Calculated properties

## TlHBr2 in I4/mcm, tetragonal
DFT (LDA) results
hole mass (harmonic mean over directions): 0.630 m_e

## Sr2HgGe in P4/mmm, tetragonal, P4/mmm ordering, 33% unlike pairs
DFT-r2SCAN results
refractive index at 193 nm: 0.956

## SrPdO3 in P63/mmc
BEEF-vdW results
electron effective mass: 1.10 electron masses

## CoGaGe in Pnma, orthorhombic, (001) in-plane biaxial strain of -0.75%
DFT (LDA) results
density of states within about 0.4 eV of the Fermi level: 0.600 states/eV per atom

## C4H6N6O3 in C2/c, monoclinic
r²SCAN+rVV10 results
computed band gap: 2.46 eV

## La2Se2HF in P-6m2, hexagonal
DD-r²SCANH results
computed band gap: 3.08 eV

## C7H6BrN3O4S2 in P1, triclinic
SevenNet-l3i5+D3(BJ) (machine-learned potential) results
volume: 11.4 Å³ per atom

## Hf2Ge in I4/mcm
r²SCAN+SOC results
volume: 19.2 Å³ per atom

## In3Ga2BAs6 in P3m1, trigonal
r²SCAN0 results
remark: doubtful: the run may have ended in a false, metastable or unconverged electronic or spin state
computed band gap: 0.53 eV

## HAlSeO5 in C2/c, monoclinic
HSE06+BSE results
binding energy of the lowest direct exciton: 1.571 eV
refractive index at 589 nm with excitons: 1.743

## BaYMn4P4 in P4/mmm, tetragonal
DFT (LDA) results
remark: doubtful
elastic constant C44: 75.28 GPa
magnetocrystalline anisotropy (positive for an easy axis): -0.005 meV/atom
magnetocrystalline anisotropy per volume (positive for an easy axis): -0.047 MJ/m³
orbital moment of the most magnetic element: 0.006 μB
Poisson's ratio (Hill average): 0.266
longitudinal speed of sound in a polycrystal: 5.867 km/s

## Cd7MgS6Se2 in P3m1, trigonal
DFT-PBEsol results
electron effective mass: 0.12 electron masses

## Sc2V3Rh in R-3m, rhombohedral
PBEsol+DMFT results
largest lasting moment of a d shell in the paramagnet: 0.541 μB
largest instantaneous moment of a d shell: 2.020 μB
mass enhancement of the quasiparticles: 1.319

## Ca3GeO5 in P-43m, cubic
rigid-ion Morse (force field) results
remark: without LO-TO splitting
highest zone-center phonon: 942 cm⁻¹

## Hf2VPt in P4/mmm, tetragonal
RPA@r²SCAN results
formation energy: -0.53 eV per atom

## SrAg2Te2 in C2/c, monoclinic
DFT-HSE06 results
formation energy: -0.83 eV per atom